First-principles data

compound	symmetry	case	method	remark	result
Hf3GaN	#63	-	PBEsol	-	density 12.82 g/cm³; energy above competing phases -48 meV/atom; states at Fermi level 0.48 per eV per atom
Ca4AcIr	I4/m	-	r2SCAN, for the best-conducting or the mean polarisation	above a zero of ε1 at 0.79 eV that is too damped to count	energy of the lowest plasmon for the best-conducting or the mean polarisation 10.35 eV
Pd3BH	#167	-	r²SCAN	-	shear modulus 41 GPa; Young's modulus 115 GPa
TlGaF6	#148	-	DD-r2SCANH with spin-orbit coupling	-	calculated band gap 7.7 eV
Cs2SnCl4	#139	(100) surface plane	r2SCAN+rVV10	-	surface energy 0.1 J/m²
Y3InO	Pm-3m	-	r²SCAN	-	shear modulus 51 GPa; Young's modulus 127 GPa
CaGeSe2	#6	(010) surface plane	r2SCAN+rVV10	-	surface energy 0.6 J/m²
ilmenite-type TiSnO3	-	-	r2SCANh	-	electronic permittivity 4.87; lowest optical vibration at Γ 76 cm⁻¹; highest vibration at Γ, with the longitudinal shift 758 cm⁻¹
ZnBeO2	#122	wavelength: 193, thickness: 1200, diameter: 40, bias: 3, gap: HSE06, bands: semilocal	AMSET (on r2SCAN's bands)	-	mobility of electrons in the photodiode 172.7 cm²/(V s); mobility of holes in the photodiode 11.7 cm²/(V s)
BaGa2Si4	#70	(011) surface plane	r²SCAN	-	surface energy 0.7 J/m²
ScW2C3	#193	-	isotropic Eliashberg theory in r2SCAN	-	superconducting temperature by isotropic Eliashberg theory 0.0 K
WRe14Ru	#187	-	r²SCAN	-	formation energy 0.0 eV per atom
Na2Li4GeSbS2	#119	-	vdW-DF3-opt2	-	density 2.91 g/cm³; energy above competing phases 155 meV/atom; states at Fermi level 0.18 per eV per atom
MnFe2GeO6	R3	-	r2SCAN+U	-	calculated least direct gap 1.30 eV
Hf2Ti2V2O13	Cmm2	-	r²SCAN	-	volume 13 Å³ per atom
GaSeCl	Pmn21	-	the Wannier-Mott model (on r2SCAN's masses and permittivity)	-	binding energy of the exciton by the Wannier-Mott model 0.164 eV; radius of the exciton by the Wannier-Mott model 9.7 Å
Ca5Ga2O3N2	I4/mmm	-	r²SCAN	-	bulk modulus 100 GPa
DyScHg2	#225	-	r²SCAN	4f moments left out	net magnetic moment 0.0 μB per atom
CaGeN2	#29	-	Meep, on r2SCAN with the gap of HSE06	-	wire-grid extinction ratio at 193 nm 36.8 dB; wire-grid transmittance at 193 nm 22 %
Nb19Ge5	#47	(110) surface plane	r²SCAN	-	surface energy 2.2 J/m²
ordered KTa0.5Nb0.5O3	#160	-	r²SCAN	-	density 5.79 g/cm³; energy above competing phases 3 meV/atom; cohesive energy 6.16 eV/atom
Sc3GaO	#221	spin-orbit: if heavy	r²SCAN	-	resistivity at 300 K of a square wire 8 nm wide in r2SCAN, with any correction for spin-orbit coupling 49.3 μΩ cm
La3Ni	#62	-	PBEsol	-	bulk modulus 38 GPa
Ta8MoGa2Sn	#66	(010) surface plane	PBEsol	-	work function 4.5 eV